Computed values

Task: estimate the hybrid DFT (HSE06) result for monoclinic KAsP₂O₇ (space group C2).
Answer: calculated minimum direct energy gap 6.33 eV and calculated electronic band gap Eg with SOC included 6.23 eV

Q: What does hybrid DFT (HSE06) give for RbLi2I2Br (space group Imm2)?
A: The calculated minimum direct energy gap is 5.19 eV.

Q: What does hybrid DFT (HSE06) give for MgAl8O12(NO3)2 (space group P-3)?
A: The calculated minimum direct energy gap is 3.18 eV.

Task: estimate the hybrid DFT (HSE06) result for tetragonal ZnBeSiTe₄ (space group I4̄).
Answer: calculated minimum direct energy gap 2.45 eV, crystal density 5.12 g/cm³ and energy above the lowest-energy combination of other phases 31 meV/atom